According to r2SCAN, the Li$_{\mathrm{Zn}}$ defect in cubic Zn$_{4}$SeS$_{3}$ [#215] (ordered alloy) has a N$_{unpaired}$ (q = 0) of 1 and a N$_{unpaired}$ (q = -1) of 0.0.
According to r2SCAN, the Rh$_{\mathrm{Y}}$ defect in monoclinic Al$_{3}$YN$_{4}$ [#8] (ordered alloy) (remark: the spin is unsure) has a N$_{unpaired}$ (q = +3) of 1, a N$_{unpaired}$ (q = +2) of 0.0, a N$_{unpaired}$ (q = +1) of 1, a N$_{unpaired}$ (q = -1) of 3, a N$_{unpaired}$ (q = -3) of 1 and an on-site magnetic moment of Rh in the +3 charge state, integrated over the PAW sphere of 0.31 Bohr magnetons.
According to r2SCAN+rVV10, Bi on the Al site in AlSb has a N$_{unpaired}$ (q = +2) of 0.0, a N$_{unpaired}$ (q = +1) of 1, a N$_{unpaired}$ (q = 0) of 0.0 and an on-site magnetic moment of Bi in the +1 charge state, integrated over the PAW sphere of 0.00 Bohr magnetons.
According to r2SCAN, the Cr$_{\mathrm{In}}$ defect in cubic Al$_{3}$InP$_{4}$ [#215] (ordered alloy) has a N$_{unpaired}$ (q = +1) of 2, a N$_{unpaired}$ (q = 0) of 3, a N$_{unpaired}$ (q = -1) of 4, a N$_{unpaired}$ (q = -2) of 5, an on-site magnetic moment of Cr in the +1 charge state, integrated over the PAW sphere of 2.33 Bohr magnetons and an on-site magnetic moment of Cr in the 0 charge state, integrated over the PAW sphere of 2.77 Bohr magnetons.
At the r2SCAN level, the B$_{\mathrm{Se}}$ defect in cubic Zn$_{3}$MgSe$_{4}$ [#215] (ordered alloy) (remark: a lower state may be missing; the spin is unsure) shows a N$_{unpaired}$ (q = +4) of 1.
At the r2SCAN level, the Rh$_{\mathrm{Cd}}$ defect in zinc blende CdS (remark: the spin is unsure) shows a N$_{unpaired}$ (q = +2) of 1, a N$_{unpaired}$ (q = +1) of 2, a N$_{unpaired}$ (q = 0) of 3, an on-site magnetic moment of Rh in the +2 charge state, integrated over the PAW sphere of 0.55 Bohr magnetons, an on-site magnetic moment of Rh in the +1 charge state, integrated over the PAW sphere of 1.25 Bohr magnetons and an on-site magnetic moment of Rh in the 0 charge state, integrated over the PAW sphere of 1.95 Bohr magnetons.
According to r2SCAN+rVV10, interstitial Mn in rhombohedral Bi2Te3 [R-3m] (remark: a lower state may be missing) has a N$_{unpaired}$ (q = +2) of 5 and an on-site magnetic moment of Mn in the +2 charge state, integrated over the PAW sphere of 4.32 Bohr magnetons.
According to r2SCAN, the Ta$_{\mathrm{i}}$ defect in rhombohedral AlLaO$_{3}$ (remark: the spin is unsure; a lower state may be missing) has a N$_{unpaired}$ (q = +3) of 0.0, a N$_{unpaired}$ (q = +2) of 1, a N$_{unpaired}$ (q = +1) of 2, a N$_{unpaired}$ (q = 0) of 1 and a N$_{unpaired}$ (q = -1) of 0.0.
At the r2SCAN+rVV10 level, the Pd$_{\mathrm{As}}$ defect in monoclinic As$_{2}$Se$_{3}$ [#12] (4i Wyckoff site, 3 Se neighbours, mean distance 2.47 Å) (remark: the spin is unsure) shows a N$_{unpaired}$ (q = +1) of 0.0, a N$_{unpaired}$ (q = -1) of 0.0, a N$_{unpaired}$ (q = -2) of 1 and a N$_{unpaired}$ (q = -3) of 0.0.
At the r2SCAN+rVV10 level, the B$_{\mathrm{Mo}}$ defect in α-MoTe$_{2}$ (remark: the spin is unsure) shows a N$_{unpaired}$ (q = +1) of 0.0.
According to r2SCAN, the Ru$_{\mathrm{i}}$ defect in monoclinic Al$_{7}$BN$_{8}$ [#8] (ordered alloy) (remark: the spin is unsure; a lower state may be missing) has a N$_{unpaired}$ (q = +4) of 2, a N$_{unpaired}$ (q = +3) of 1, a N$_{unpaired}$ (q = +2) of 0.0, a N$_{unpaired}$ (q = 0) of 0.0, a N$_{unpaired}$ (q = -1) of 1 and a N$_{unpaired}$ (q = -2) of 0.0.
At the r2SCAN level, the Li$_{\mathrm{Ti}}$ defect in rhombohedral TiBaO$_{3}$ shows a N$_{unpaired}$ (q = 0) of 1, a N$_{unpaired}$ (q = -1) of 0.0 and a N$_{unpaired}$ (q = -3) of 0.0.
At the r2SCAN level, the Sc$_{\mathrm{C}}$ defect in orthorhombic Si$_{2}$CN$_{4}$ [#41] shows a N$_{unpaired}$ (q = +3) of 0.0, a N$_{unpaired}$ (q = +2) of 1, a N$_{unpaired}$ (q = +1) of 0.0, a N$_{unpaired}$ (q = 0) of 1, a N$_{unpaired}$ (q = -1) of 0.0 and a N$_{unpaired}$ (q = -2) of 1.
According to r2SCAN, the Ce$_{\mathrm{Al}}$ defect in YAG (Al$_{5}$Y$_{3}$O$_{12}$) (16a site, CN = 6 (O), d$_{avg}$ = 1.92 Å) has a N$_{unpaired}$ (q = +1) of 0.0, a N$_{unpaired}$ (q = 0) of 1 and an on-site magnetic moment of Ce in the 0 charge state, integrated over the PAW sphere of 0.90 Bohr magnetons.
According to r2SCAN, the Sc$_{\mathrm{Hf}}$ defect in zircon-type HfSiO$_{4}$ has a N$_{unpaired}$ (q = 0) of 1 and a N$_{unpaired}$ (q = -1) of 0.0.
According to r2SCAN, Re on the Sn site in ordered inverse spinel zinc orthostannate [P4<sub>1</sub>22] (remark: the spin is unsure) has a N$_{unpaired}$ (q = +3) of 0.0, a N$_{unpaired}$ (q = +2) of 1, a N$_{unpaired}$ (q = +1) of 2, a N$_{unpaired}$ (q = 0) of 3, an on-site magnetic moment of Re in the +2 charge state, integrated over the PAW sphere of 0.79 Bohr magnetons and an on-site magnetic moment of Re in the +1 charge state, integrated over the PAW sphere of 1.64 Bohr magnetons.
According to r2SCAN+rVV10, the C$_{\mathrm{Ga}}$ defect in tetragonal AlGaSb$_{2}$ [#115] (ordered alloy) has a N$_{unpaired}$ (q = +1) of 0.0, a N$_{unpaired}$ (q = 0) of 1, a N$_{unpaired}$ (q = -1) of 0.0 and an on-site magnetic moment of C in the 0 charge state, integrated over the PAW sphere of 0.12 Bohr magnetons.
According to r2SCAN, the Ir$_{\mathrm{Si}}$ defect in zircon-type ZrSiO$_{4}$ (remark: the spin is unsure) has a N$_{unpaired}$ (q = +3) of 2, a N$_{unpaired}$ (q = +2) of 1, a N$_{unpaired}$ (q = +1) of 0.0, a N$_{unpaired}$ (q = 0) of 1, a N$_{unpaired}$ (q = -2) of 1 and a N$_{unpaired}$ (q = -4) of 1.
According to r2SCAN, vanadium incorporated on the zinc sublattice in zinc blende ZnS [#216] has a N$_{unpaired}$ (q = +1) of 2, a N$_{unpaired}$ (q = 0) of 3, an on-site magnetic moment of V in the +1 charge state, integrated over the PAW sphere of 1.87 Bohr magnetons and an on-site magnetic moment of V in the 0 charge state, integrated over the PAW sphere of 2.49 Bohr magnetons.
At the r2SCAN level, the Mo$_{\mathrm{Zn}}$ defect in ZnSe (remark: the spin is unsure) shows a N$_{unpaired}$ (q = +2) of 2 and a N$_{unpaired}$ (q = +1) of 3.
According to r2SCAN, the Ge$_{\mathrm{Zn}}$ defect in cubic Zn$_{7}$MgSe$_{8}$ [#216] (ordered alloy, Wyckoff position 4b, coordinated by 4 Se at an average distance of 2.47 Å) has a N$_{unpaired}$ (q = +2) of 0.0, a N$_{unpaired}$ (q = +1) of 1, a N$_{unpaired}$ (q = 0) of 0.0 and an on-site magnetic moment of Ge in the +1 charge state, integrated over the PAW sphere of 0.16 Bohr magnetons.
At the r2SCAN level, the C$_{\mathrm{O}}$ defect in Al$_{2}$MgO$_{4}$ spinel (remark: the spin is unsure) shows a N$_{unpaired}$ (q = +6) of 0.0.
According to r2SCAN, the Ta$_{\mathrm{i}}$ defect in cubic AlGa$_{7}$As$_{8}$ [#216] (ordered alloy) (remark: the spin is unsure; a lower state may be missing) has a N$_{unpaired}$ (q = +2) of 3, a N$_{unpaired}$ (q = +1) of 2, a N$_{unpaired}$ (q = 0) of 1, an on-site magnetic moment of Ta in the +2 charge state, integrated over the PAW sphere of 1.45 Bohr magnetons, an on-site magnetic moment of Ta in the +1 charge state, integrated over the PAW sphere of 0.98 Bohr magnetons and an on-site magnetic moment of Ta in the 0 charge state, integrated over the PAW sphere of 0.52 Bohr magnetons.
According to r2SCAN, the Pt$_{\mathrm{Ga}}$ defect in monoclinic Al$_{7}$GaN$_{8}$ [#8] (ordered alloy) (remark: the spin is unsure) has a N$_{unpaired}$ (q = +3) of 0.0, a N$_{unpaired}$ (q = +2) of 1, a N$_{unpaired}$ (q = +1) of 2, a N$_{unpaired}$ (q = 0) of 3, a N$_{unpaired}$ (q = -1) of 2 and a N$_{unpaired}$ (q = -2) of 1.